Compound & Symmetry & Case & Method & Unit-cell parameter a [Å] & c-axis length [Å] & Theoretical density [g cm⁻³] & Mean nearest-neighbour (NN) spacing [Å] & Average distance from the S site to its 2 nearest neighbors [Å] & measured \\
\hline
rhombohedral S & R-3, no. 148 & at a pressure of 1.5 GPa & HSE06+D3 & 10.57 & 4.160 & 2.382 & 2.041 & 2.041 & S (epsilon rhombohedral (S6 rings), R-3) at ambient pressure: density 2.14 g/cm³; S (rhombohedral S6, R-3) at ambient pressure: a = 10.818, c = 4.28 Å (hexagonal axes) \\